r2SCAN meta-GGA predicts that a V_Au⁰ center (site 4 of 5) in Au₁₂Cu₃Zn in P4/mmm (32-atom cell) has an average outward displacement of the defect's nearest neighbors of -0.042 Å and a maximum host-atom displacement of 0.126 Å.

HSE06 hybrid DFT gives a Br_Cl⁰ center in SrClBr in P4/nmm (24-atom cell) a computed widest DOS gap near the Fermi level EF of 5.458 eV and a computed highest occupied to lowest unoccupied eigenvalue gap of 5.458 eV.

HSE06 hybrid DFT predicts that a V_Sc⁰ center (11-fold site) in Sc₄RuRh₂Sn in R-3m (32-atom cell, from the pure elements) (remark: doubtful: it includes the strain energy of another functional's geometry) has a ΔEf of 2.51 eV.

PET-OMat-S (machine-learned potential) predicts that Ru₆RhAl₇ in P4/mmm has a shear modulus (VRH average) of 98.73 GPa, a polycrystalline Young's modulus (Hill) of 253.2 GPa, an elastic constant C11 of 291.9 GPa, an elastic constant C12 of 143.9 GPa, an elastic constant C13 of 144.9 GPa and an elastic constant C33 of 293.9 GPa.

r2SCAN meta-GGA predicts that Co₂PdNi₄ in R-3m has an a-axis lattice constant of 2.528 Å, a c-axis lattice parameter of 43.05 Å, a ρ_calc of 9.599 g/cm3, a mean nearest-neighbor separation of 2.466 Å and a minimum atomic pair distance r_min of 2.454 Å.

DFT (PBEsol) predicts that a Heᵢ⁰ center in SrMg₂Zn₉ in C2/m (36-atom cell) has a density of electronic states g(E) within roughly 0.4 eV on either side of the Fermi level of 0.287 states/eV per atom.

HSE06 hybrid DFT predicts that Hg₃Zn₃SeS₃Te₂ in Cm has a Hg₃Zn₃Se₄Te₂–Hg₃Zn₃S₄Te₂ mixing energy (Cm endmembers as reference) of 0.054 meV atom⁻¹.

WC gives AuAlS₂ in R-3m (remark: doubtful: it includes the strain energy of another functional's geometry) a formation energy from the elements of -0.75 eV/atom.